DFT results

According to PBEsol on HSE06 geometries, the F_i–F_i center in GaN (gallium mononitride) (charge -1, spin 1/2, about Cs symmetry, nucleus: N with 4 Ga at 1.92 to 1.97 Å, 2.69 Å from the atom with the most spin, mean of 2 alike) has a ¹⁴N Fermi contact hyperfine constant of 8.68 MHz, a ¹⁴N anisotropic hyperfine constant b (A∥ = a + 2b) of 3.22 MHz, a ¹⁴N quadrupole coupling constant e²qQ/h of -0.46 MHz and a Voronoi atomic spin population ρ of 0.059 electrons.
According to DD-PBE0 on HSE06 geometries, Ge_Si in β-trisilicon tetranitride (charge -1, spin 1/2, about Cs symmetry, nucleus: N with 2 Si at 1.65 to 1.69 Å and 1 Ge at 1.92 Å, 1.92 Å from the atom with the most spin, mean of 2 alike) (remark: this charge is never the stable one) has a ¹⁴N Fermi contact hyperfine constant of 93.5 MHz, a ¹⁴N anisotropic hyperfine constant b (A∥ = a + 2b) of 7.15 MHz, a ¹⁴N quadrupole coupling constant e²qQ/h of -1.89 MHz and a Voronoi atomic spin population ρ of 0.167 electrons.